Simulation summary

Compound & Functional & Remark & Upper limit of log10 k∞ (k∞ in s⁻¹) at 200 °C & Upper limit of log10 k∞ (k∞ in s⁻¹) at 300 °C & Upper limit of log10 k∞ (k∞ in s⁻¹) at 400 °C \\
\hline
the gas-phase reaction GaI → Ga + I & a collision-limit estimate on PBE0-D3(BJ) & not checked against measurements; spin-orbit coupling is treated only roughly & -22.2 & -15.8 & -11.3 \\